Calculated properties

We ran DFT-HSE06 on Ga on Si's site next to Ge on Si's site in α-quartz SiO2 in P3221 (charge +1, spin 1, about C1 symmetry, nucleus: O with 2 Si at 1.59 to 1.64 Å, 4.88 Å from the atom with the most spin) and found that its ¹⁷O HFC principal value Aii (lowest in magnitude) is 4.79 MHz, its oxygen-17 hyperfine interaction tensor eigenvalue with the middle absolute value is 4.94 MHz, its largest-magnitude principal value of the ¹⁷O hyperfine tensor is -14.6 MHz and its A_iso^core(¹⁷O) is 5.34 MHz. We ran DFT-HSE06 on the magnesium–silver complex (MgZn–AgZn) in wurtzite ZnO in P63mc, #186 (charge 0, spin 1/2, about C1 symmetry, nucleus: O with 4 Zn at 1.98 to 2.00 Å, 3.05 Å from the atom with the most spin) and found that its ¹⁷O HFC principal value Aii (lowest in magnitude) is -2.11 MHz, its oxygen-17 hyperfine interaction tensor eigenvalue with the middle absolute value is -2.25 MHz, its largest-magnitude principal value of the ¹⁷O hyperfine tensor is -8.26 MHz and its A_iso^core(¹⁷O) is 1.45 MHz. When an osmium-for-zirconium substitution (OsZr) in monoclinic ZrO2 (charge +3, spin 1/2, about C1 symmetry, nucleus: O with 1 Os at 1.84 Å and 2 Zr at 2.33 to 2.34 Å, 1.84 Å from the atom with the most spin) is calculated with DFT-HSE06, the ¹⁷O HFC principal value Aii (lowest in magnitude) is 9.84 MHz, the oxygen-17 hyperfine interaction tensor eigenvalue with the middle absolute value is 11.4 MHz, the largest-magnitude principal value of the ¹⁷O hyperfine tensor is -45.5 MHz and the A_iso^core(¹⁷O) is 13.8 MHz. We ran DFT-HSE06 on Al on Hf's site next to S on O's site in monoclinic HfO2 in P21/c (charge 0, spin 1/2, on the O site with 3 Hf at a mean 2.08 Å, about C1 symmetry, nucleus: O with 1 Al at 2.09 Å, 2 Hf at 2.10 to 2.11 Å and 1 S at 2.28 Å, 2.28 Å from the atom with the most spin) (remark: this charge is never the stable one) and found that its ¹⁷O HFC principal value Aii (lowest in magnitude) is -18.7 MHz, its oxygen-17 hyperfine interaction tensor eigenvalue with the middle absolute value is -19.5 MHz, its largest-magnitude principal value of the ¹⁷O hyperfine tensor is -189 MHz and its A_iso^core(¹⁷O) is 48.8 MHz. When a vacancy of Si in ZrSiO4 in I41/amd (charge 0, spin 1, about C1 symmetry, nucleus: O with 1 O at 1.20 Å, part of the defect and with the most spin) is calculated with DFT-HSE06 (remark: a lower, rearranged state exists; the state is in doubt), the ¹⁷O HFC principal value Aii (lowest in magnitude) is 56.1 MHz, the oxygen-17 hyperfine interaction tensor eigenvalue with the middle absolute value is -90.6 MHz, the largest-magnitude principal value of the ¹⁷O hyperfine tensor is -98.4 MHz and the A_iso^core(¹⁷O) is 81.7 MHz. We ran DFT-HSE06 on the zinc–sulfur complex (ZnGa–SO) in monoclinic Ga2O3 (charge 0, spin 1/2, on the Ga site with 4 O at a mean 1.84 Å and the O site with 3 Ga at a mean 1.91 Å, about Cs symmetry, nucleus: O with 2 Ga at 1.81 to 1.87 Å and 1 Zn at 1.87 Å, 3.02 Å from the atom with the most spin, mean of 2 alike) (remark: this charge is never the stable one) and found that its ¹⁷O HFC principal value Aii (lowest in magnitude) is -2.23 MHz, its oxygen-17 hyperfine interaction tensor eigenvalue with the middle absolute value is -2.36 MHz, its largest-magnitude principal value of the ¹⁷O hyperfine tensor is -21.8 MHz and its A_iso^core(¹⁷O) is 5.29 MHz. We ran DFT-HSE06 on the hydrogen–silicon complex (H_i–Si_Hf) in HfSiO4 in I41/amd, #141 (charge 0, spin 1/2, about C1 symmetry, nucleus: O with 2 Si at 1.66 to 1.70 Å and 1 Hf at 2.35 Å, 1.7 Å from the atom with the most spin) (remark: this charge is never the stable one) and found that its ¹⁷O HFC principal value Aii (lowest in magnitude) is -58.0 MHz, its oxygen-17 hyperfine interaction tensor eigenvalue with the middle absolute value is -58.2 MHz, its largest-magnitude principal value of the ¹⁷O hyperfine tensor is -81.4 MHz and its A_iso^core(¹⁷O) is 4.96 MHz. We ran DFT-HSE06 on Mg on Al's site next to Zn on Al's site in alpha-Al2O3 in R-3c (charge +1, spin 3/2, about C1 symmetry, nucleus: O with 3 Al at 1.88 to 2.05 Å, 6.18 Å from the atom with the most spin) and found that its ¹⁷O HFC principal value Aii (lowest in magnitude) is 21.7 MHz, its oxygen-17 hyperfine interaction tensor eigenvalue with the middle absolute value is 21.8 MHz, its largest-magnitude principal value of the ¹⁷O hyperfine tensor is -84.4 MHz and its A_iso^core(¹⁷O) is 29.8 MHz. We ran DFT-HSE06 on F on O's site next to interstitial H in alpha-quartz GeO2 in P3121 (charge +1, spin 1/2, about C1 symmetry, nucleus: O with 2 Ge at 1.75 to 1.76 Å, 1.76 Å from the atom with the most spin) (remark: this charge is never the stable one) and found that its ¹⁷O HFC principal value Aii (lowest in magnitude) is -20.9 MHz, its oxygen-17 hyperfine interaction tensor eigenvalue with the middle absolute value is -22.6 MHz, its largest-magnitude principal value of the ¹⁷O hyperfine tensor is -81.7 MHz and its A_iso^core(¹⁷O) is 15.8 MHz. We ran DFT-HSE06 on the nitrogen–aluminum complex (NO–AlTi) in anatase TiO2 (charge +1, spin 1/2, about Cs symmetry, nucleus: O with 1 Al at 1.89 Å and 2 Ti at 1.90 to 1.96 Å, 2.66 Å from the atom with the most spin, mean of 2 alike) and found that its ¹⁷O HFC principal value Aii (lowest in magnitude) is -8.03 MHz, its oxygen-17 hyperfine interaction tensor eigenvalue with the middle absolute value is -8.17 MHz, its largest-magnitude principal value of the ¹⁷O hyperfine tensor is -14.2 MHz and its A_iso^core(¹⁷O) is 1.28 MHz. We ran DFT-HSE06 on the hydrogen–titanium complex (H_i–Ti_Hf) in ordered Hf0.5Zr0.5O2 in Pc, #7 (polar orthorhombic phase, Hf and Zr in alternate (001) planes, charge -3, spin 1, about C1 symmetry, nucleus: O with 2 Zr at 2.12 to 2.19 Å, 1 Ti at 2.18 Å and 1 Hf at 2.19 Å, 2.18 Å from the atom with the most spin) and found that its ¹⁷O HFC principal value Aii (lowest in magnitude) is 1.49 MHz, its oxygen-17 hyperfine interaction tensor eigenvalue with the middle absolute value is 2.27 MHz, its largest-magnitude principal value of the ¹⁷O hyperfine tensor is 3.45 MHz and its A_iso^core(¹⁷O) is 0.19 MHz. We ran DFT-HSE06 on the hydrogen–fluorine complex (H_i–F_O) in cubic Y2O3 in Ia-3, #206 (charge -1, spin 1/2, about C1 symmetry, nucleus: O with 4 Y at 2.22 to 2.30 Å, 4.05 Å from the atom with the most spin) and found that its ¹⁷O HFC principal value Aii (lowest in magnitude) is -11.2 MHz, its oxygen-17 hyperfine interaction tensor eigenvalue with the middle absolute value is -11.6 MHz, its largest-magnitude principal value of the ¹⁷O hyperfine tensor is -21.8 MHz and its A_iso^core(¹⁷O) is 2.17 MHz.